First-principles data

At the DFT-r2SCAN level, In4 La1 Pt1 (Pmma) shows a magnetic moment per atom of 0.00 μ_B/atom. According to LAK, Li3 P1 (R3m) has a magnetic moment per atom of 0.00 μ_B/atom. At the DFT-r2SCAN level, Au5 K3 (P6_3/mmc) shows a magnetic moment per atom of 0.00 μ_B/atom. At the r2SCAN+rVV10 level, Be5 C3 K2 N8 (P1) shows a magnetic moment per atom of 0.00 μ_B/atom. At the r2SCAN+U level, F1 Mn1 O1 (Pmn2_1) shows a magnetic moment per atom of 1.33 μ_B/atom. At the DFT-r2SCAN level, KZnP3O9 (R3) shows a magnetic moment per atom of 0.00 μ_B/atom. At the DFT-r2SCAN level, B1 In1 O2 (R3) shows a magnetic moment per atom of 0.00 μ_B/atom. At the DFT-HSE06 level, Au1 Na1 O2 Zn1 (P4/nmm) shows a magnetic moment per atom of 0.00 μ_B/atom. At the DFT-r2SCAN level, Na2 O5 P1 Y1 (P4/nmm) shows a magnetic moment per atom of 0.00 μ_B/atom. According to DFT-PBE, As2 K5 Mn6 Sb4 (I4/mmm) has a magnetic moment per atom of 0.00 μ_B/atom. According to DFT-r2SCAN, Cu2 F6 Li1 (P4_2/mnm) has a magnetic moment per atom of 0.00 μ_B/atom. At the DFT-r2SCAN level, Mo2 P3 (P-6m2) shows a magnetic moment per atom of 0.00 μ_B/atom.